## FeCoPt2Ni3 (space group P2/m)
MACE-MPA-0 (machine-learned potential) results
cell volume per atom: 12.9 Å3/atom

## Sn6Cu3Au2Co (space group P3m1), neutral tin-site vacancy (VSn) (site 3 of 6), 36-atom simulation cell, with respect to the elemental phases
DFT-PBEsol results
defect formation enthalpy ΔHf: 1.55 eV

## ordered InAs0.4Sb0.6 (space group Cm)
HSE12 results
calculated Eg (direct): 0.324 eV
hole effective mass (harmonic mean over directions): 0.057 mₑ
experiment: InAs0.4Sb0.6 (alloy, F-43m): optical gap = 0.1 eV (298 K, approximate composition of gap minimum; may be raised by Moss-Burstein shift, optical absorption)

## NiPt2Ge4 (space group R-3m)
DFT-HSE06 results
remark: doubtful: it includes the strain energy of another functional's geometry
ΔHf: -0.37 eV/atom